With LDA, we obtain for Al₅Ag [P4/mmm] a density of states within about 0.4 eV of the Fermi level of 0.364 states/eV per atom.
With PET-OMAD-S (machine-learned potential), we obtain for In₃P₂As [C2] a bulk modulus of 61 GPa.
With vdW-DF-C09, we obtain for a (100)-oriented NiCs₂Br₅ surface [I4mm] (slab thickness = 18.8 Å) a net magnetic moment of 0.1 μB per atom.
Calculations on the (010) surface of ZrTiSiGe [Pm] (16.6 Å film) with vdW-DF3-opt2 yield a work function of 4.0 eV.